Crystal	Space group	Method	Result
Ra2AmOsO6	Fm-3m, cubic	r2SCAN meta-GGA	Ra-site Vzz -1.53 ×10²¹ V/m²; EFG asymmetry (Ra) 0.00; O-site Vzz 5.98 ×10²¹ V/m²; EFG asymmetry (O) 0.00; magnitude of CQ(O) 3.70 MHz; highest ν_NQR(O) 1.11 MHz
La2Ir3ZnAl4	P-4m2	r2SCAN meta-GGA	La-site Vzz 6.05 ×10²¹ V/m²; EFG asymmetry (La) 0.58; magnitude of CQ(La) 30.1 MHz; highest ν_NQR(La) 6.23 MHz; Zn-site Vzz 0.78 ×10²¹ V/m²; EFG asymmetry (Zn) 0.00
Ag4Au3Sn	Immm, orthorhombic	r2SCAN meta-GGA	Sn-site Vzz -6.23 ×10²¹ V/m²; EFG asymmetry (Sn) 0.74
FeVCl6	C2/c, monoclinic	r2SCAN+U+rVV10	Fe-site Vzz 0.69 ×10²¹ V/m²; EFG asymmetry (Fe) 0.45; V-site Vzz 7.27 ×10²¹ V/m²; EFG asymmetry (V) 0.51; magnitude of CQ(V) 9.14 MHz; highest ν_NQR(V) 1.90 MHz
Rb6LuS4	P63mc	r2SCAN+rVV10	Lu-site Vzz -1.08 ×10²¹ V/m²; EFG asymmetry (Lu) 0.00; magnitude of CQ(Lu) 91.0 MHz; highest ν_NQR(Lu) 19.5 MHz
ErPt2 Laves phase	-	r2SCAN meta-GGA	Er-site Vzz 0.00 ×10²¹ V/m²
HfZn2Sn	P4/mmm, tetragonal	r2SCAN meta-GGA	Hf-site Vzz -8.63 ×10²¹ V/m²; EFG asymmetry (Hf) 0.00; magnitude of CQ(Hf) 703 MHz; highest ν_NQR(Hf) 151 MHz; Zn-site Vzz 5.06 ×10²¹ V/m²; EFG asymmetry (Zn) 0.65
Ni2AlP	P21/c	r2SCAN meta-GGA	Al-site Vzz 2.20 ×10²¹ V/m²; EFG asymmetry (Al) 0.30; magnitude of CQ(Al) 7.81 MHz; highest ν_NQR(Al) 2.30 MHz; P-site Vzz -2.68 ×10²¹ V/m²; EFG asymmetry (P) 0.49
CaFe2Ga2C	P4/mmm, tetragonal	r2SCAN meta-GGA	Ca-site Vzz 0.53 ×10²¹ V/m²; EFG asymmetry (Ca) 0.09; magnitude of CQ(Ca) 0.520 MHz; highest ν_NQR(Ca) 0.111 MHz; Fe-site Vzz -4.01 ×10²¹ V/m²; EFG asymmetry (Fe) 0.23
GdCmV2O8	I-4m2, tetragonal	r2SCAN meta-GGA	Gd-site Vzz 4.57 ×10²¹ V/m²; EFG asymmetry (Gd) 0.00; magnitude of CQ(Gd) 140 MHz; highest ν_NQR(Gd) 70.2 MHz
BaCo2Ga9	P6/mmm, hexagonal	r2SCAN meta-GGA	Ba-site Vzz 0.28 ×10²¹ V/m²; EFG asymmetry (Ba) 0.00; magnitude of CQ(Ba) 1.61 MHz; highest ν_NQR(Ba) 0.806 MHz; Co-site Vzz -1.79 ×10²¹ V/m²; EFG asymmetry (Co) 0.00
BiVO3F	P21/c, monoclinic	r2SCAN+U	Bi-site Vzz -43.1 ×10²¹ V/m²; EFG asymmetry (Bi) 0.13; magnitude of CQ(Bi) 440 MHz; highest ν_NQR(Bi) 73.2 MHz; V-site Vzz 7.55 ×10²¹ V/m²; EFG asymmetry (V) 0.34
VMnSi	P-62m, hexagonal	r2SCAN meta-GGA	V-site Vzz 1.58 ×10²¹ V/m²; EFG asymmetry (V) 0.78; magnitude of CQ(V) 1.99 MHz; highest ν_NQR(V) 0.398 MHz; Mn-site Vzz 1.16 ×10²¹ V/m²; EFG asymmetry (Mn) 0.74
RbK2RhCl6	Pmmn, orthorhombic	r2SCAN+rVV10	Rb-site Vzz 2.36 ×10²¹ V/m²; EFG asymmetry (Rb) 0.89; magnitude of CQ(Rb) 7.62 MHz; highest ν_NQR(Rb) 4.29 MHz; K-site Vzz 1.10 ×10²¹ V/m²; EFG asymmetry (K) 0.73
CsAuPSeS2	C2/m	r2SCAN+rVV10	Se-site Vzz 50.7 ×10²¹ V/m²; EFG asymmetry (Se) 0.18; S-site Vzz 17.3 ×10²¹ V/m²; EFG asymmetry (S) 0.95; magnitude of CQ(S) 29.0 MHz; highest ν_NQR(S) 16.5 MHz
Pa2OsSi2	Immm	r2SCAN meta-GGA	Si-site Vzz 1.87 ×10²¹ V/m²; EFG asymmetry (Si) 0.14